{"compound": "V3Rh2(1 0 3) surface", "space_group": "I4/mmm", "method": "r2SCAN", "surface energy γ [J/m²]": 2.4}
{"compound": "Hf2Si (dihafnium silicide)", "space_group": "I4/mcm", "method": "a learned potential, Reuss's bound at 300 K, on a structure that the potential relaxed and DFT didn't", "Reuss bulk modulus at 300 K from a machine-learning interatomic potential [GPa]": 143.3}
{"compound": "CaAgSe2", "space_group": "Fd-3m", "method": "r2SCAN", "density [g/cm^3]": 5.32, "energy above the convex hull of competing phases [meV atom⁻¹]": 220, "energy of cohesion [eV atom⁻¹]": 3.50, "total density of states (TDOS) at EF [per eV per atom]": 1.23}
{"compound": "W3Ni", "space_group": "Ibam", "method": "r2SCAN", "enthalpy of formation [eV atom⁻¹]": 0.0}
{"compound": "KCr3O8", "space_group": "P21/c", "method": "r2SCAN+U", "compression modulus [GPa]": 36}
{"compound": "Sr2Co2ScN3", "space_group": "Cmcm", "method": "r2SCAN", "remark": "the magnetic order is undecided", "max. atomic moment [μ_B]": 1.70, "magnetization [T]": 0.00, "magnitude of the spin polarisation P at the Fermi energy [%]": 0.00, "energy of the lowest non-ferromagnetic order relative to the ferromagnetic state [meV per magnetic atom]": -215}
{"compound": "Cu8Mg3O16", "space_group": "P-4", "method": "r2SCAN", "compression modulus [GPa]": 103}
{"compound": "Ba6Si2OS", "space_group": "C2/m", "method": "r2SCAN+rVV10", "density [g/cm^3]": 4.54, "energy above the convex hull of competing phases [meV atom⁻¹]": 147, "energy of cohesion [eV atom⁻¹]": 4.10, "total density of states (TDOS) at EF [per eV per atom]": 0.13}
{"compound": "Mg3Ta2N4", "space_group": "Pmn21", "method": "r2SCAN", "volume [Å3/atom]": 12}
{"compound": "ZnMn2MoO6", "space_group": "R3", "method": "r2SCAN+U+rVV10", "enthalpy of formation [eV atom⁻¹]": -1.9}
{"compound": "Al2SiO5", "space_group": "Cmcm", "method": "HSE06", "modulus of elasticity (HSE06) [GPa]": 329, "HSE06 shear modulus G [GPa]": 130, "Heyd–Scuseria–Ernzerhof (HSE06) bulk modulus B [GPa]": 239, "E_max [GPa]": 451, "observed": "Al2SiO5 (sillimanite, Pnma): Young's modulus = 235.9 GPa, shear modulus = 91.5 GPa (single crystal, 298 K, isotropic average), bulk modulus = 170.8 GPa (298 K, adiabatic, Voigt-Reuss-Hill average)"}
{"compound": "V3In2Sn5", "space_group": "Amm2", "method": "r2SCAN", "volume [Å3/atom]": 22}